Computed values

Formula & Symmetry & Functional & Remark & Enthalpy of formation [eV/atom] \\
\hline
Co$_3$Ir & Immm, orthorhombic & TM & doubtful: it includes the strain energy of another functional's geometry & 0.11 \\
Mg$_3$Y$_3$RhCuZn & P-62c, hexagonal & DFT-PBEsol & - & -0.36 \\
Cr$_2$TiNbN$_4$ & Cm, monoclinic & DFT-PBEsol & doubtful: the cell's symmetry or starting geometry may have kept it from a lower structure & -1.03 \\
GeBiTe$_3$ & P-31m, trigonal & DFT (LDA) & doubtful: it includes the strain energy of another functional's geometry & -0.10 \\